First-principles data

Calculations on Rb3K3Hg3Te2Se in Imm2, No. 44 with HSE06 hybrid DFT (remark: doubtful: it includes the strain energy of another functional's geometry) yield a RbKHgTe–RbKHgSe mixing energy (F-43m endmembers as reference) of -1.038 meV/atom.